DFT results

Within r2SCAN meta-GGA, CdHgSSe [No. 25] (+3.6% biaxial strain in the (001) plane, other dimensions held) is found to have an energy relative to the unstrained cell of 22.78 meV/atom and a mean in-plane stress, positive in tension of 3.559 GPa.